compound & system & theory & remark & result \\
\hline
α-quartz SiO$_{2}$(0001) slab with 9.7 F nm⁻² on the surface & etch step (*O)SiF3 + Cl(g) → *O• + SiClF3(g) (Cl• breaking the last Si-O back bond, from the Si side; once the site has reacted with 1 HF), in-plane supercell area: 1.44 nm2 & HSE06-D3(BJ)//r²SCAN+rVV10 with a CCSD(T) cluster correction & not checked against measurements & desorption energy of the product molecule 0.41 eV \\
hydroxylated m-ZrO$_{2}$($\bar{1}$11) (2.3 terminal OH, 2.3 bridging OH and 2.3 H$_{2}$O per nm²) & reaction O-H* + Zr(NMe2)4 → O-Zr(NMe2)3* + HNMe2 (first ligand exchange), 1.33 nm² simulation cell & RPBE//r²SCAN+rVV10 & not checked against measurements; includes a rearrangement after desorption; other bonds change too & desorption energy E$_{des}$ (gaseous product) -0.74 eV \\